According to r2SCAN, SrMnSeO6 (space group P312) has an elastic stiffness c33 of 147.9 GPa, an elastic stiffness c44 of 47.71 GPa, a largest local magnetic moment (spin contribution) of 2.591 μB, an orbital magnetic moment μ_L of the most magnetic species of -0.017 μB, a polycrystalline Poisson's ratio ν (Hill average) of 0.288 and a polycrystalline longitudinal sound velocity of 6.510 km/s. At the HSE06 level, TaRh2Al5 (space group I4/mmm) shows an elastic stiffness c33 of 263.4 GPa, an elastic stiffness c44 of 105.1 GPa, a polycrystalline Poisson's ratio ν (Hill average) of 0.239, a polycrystalline longitudinal sound velocity of 6.374 km/s, a shear sound speed (polycrystalline) of 3.735 km/s and a Θ_D (elastic) of 504.1 K. At the HSE06 level, PdZr (space group #129) (in the unit cell of NbPd) shows an elastic stiffness c33 of 324.3 GPa, an elastic stiffness c44 of 96.50 GPa and a polycrystalline Poisson's ratio ν (Hill average) of 0.364. At the PBEsol level, Zr3V2C3N2 (space group I4/mmm) shows an elastic stiffness c33 of 502.1 GPa, an elastic stiffness c44 of 142.2 GPa, a polycrystalline Poisson's ratio ν (Hill average) of 0.230, a polycrystalline longitudinal sound velocity of 8.580 km/s, a shear sound speed (polycrystalline) of 5.084 km/s and a Θ_D (elastic) of 754.6 K. According to PBEsol, MgPd5Ag2 (space group I4/mmm) has an elastic stiffness c33 of 193.3 GPa, an elastic stiffness c44 of 79.61 GPa, a polycrystalline Poisson's ratio ν (Hill average) of 0.350, a polycrystalline longitudinal sound velocity of 4.605 km/s, a shear sound speed (polycrystalline) of 2.211 km/s and a Θ_D (elastic) of 298.7 K. At the r2SCAN level, RhAuO2 (space group #194) shows an elastic stiffness c33 of 394.6 GPa, an elastic stiffness c44 of 29.81 GPa, a polycrystalline Poisson's ratio ν (Hill average) of 0.377, a polycrystalline longitudinal sound velocity of 4.870 km/s, a shear sound speed (polycrystalline) of 2.161 km/s and a Θ_D (elastic) of 310.8 K. According to vdW-DF-C09, CdBa2O3 (space group #139) has an elastic stiffness c33 of 135.7 GPa, an elastic stiffness c44 of 25.38 GPa, a polycrystalline Poisson's ratio ν (Hill average) of 0.301, a polycrystalline longitudinal sound velocity of 4.325 km/s, a shear sound speed (polycrystalline) of 2.305 km/s and a Θ_D (elastic) of 290.5 K. At the r2SCAN level, Mo4WNb3 (space group #123) shows an elastic stiffness c33 of 423.9 GPa, an elastic stiffness c44 of 70.05 GPa, a polycrystalline Poisson's ratio ν (Hill average) of 0.328, a polycrystalline longitudinal sound velocity of 5.849 km/s, a shear sound speed (polycrystalline) of 2.958 km/s and a Θ_D (elastic) of 388.3 K. According to PBEsol, CuCoTa2 (space group #139) has an elastic stiffness c33 of 292.5 GPa, an elastic stiffness c44 of 95.46 GPa and a polycrystalline Poisson's ratio ν (Hill average) of 0.375. At the PBEsol level, Zn2Mg2Se3Te (space group #156) shows an elastic stiffness c33 of 95.90 GPa, an elastic stiffness c44 of 13.77 GPa, a polycrystalline Poisson's ratio ν (Hill average) of 0.342, a polycrystalline longitudinal sound velocity of 4.121 km/s, a shear sound speed (polycrystalline) of 2.020 km/s and a Θ_D (elastic) of 229.0 K. At the HSE06 level, BiBa4Te2Br (space group #139) shows an elastic stiffness c33 of 53.05 GPa, an elastic stiffness c44 of 10.70 GPa, a polycrystalline Poisson's ratio ν (Hill average) of 0.251, a polycrystalline longitudinal sound velocity of 3.017 km/s, a shear sound speed (polycrystalline) of 1.740 km/s and a Θ_D (elastic) of 163.5 K. At the PBEsol level, ordered Si0.5Sn0.5 (space group #156) shows an elastic stiffness c33 of 129.5 GPa, an elastic stiffness c44 of 31.48 GPa, a polycrystalline Poisson's ratio ν (Hill average) of 0.245, a Vickers hardness (empirical model) of 5.729 GPa, a polycrystalline longitudinal sound velocity of 4.975 km/s and a shear sound speed (polycrystalline) of 2.891 km/s.